Computed values

melt-quenched amorphous InGaZnO₄ (quench rate 3 K/ps), O atom (neighbours Ga at 1.82 Å (which has 3 O), Ga at 1.85 Å (4 O), In at 2.35 Å (5 O); 2.39 Å from the defect) at an O vacancy holding one H (charge 0; as H on metal; the missing O was bonded to 2 In, 1 Ga and 1 Zn; nearest metals Zn at 1.9 Å, Ga at 1.9 Å, In at 2.0 Å, In at 2.4 Å and Zn at 3.2 Å) | r2SCAN (remark: a learned potential made the glass; it may ionize in a larger cell; this form is never the stable one in HSE06) | atomic s spin population ρs in the PAW sphere: 0.003 electrons | p-electron spin moment of the atom within its PAW sphere: 0.049 electrons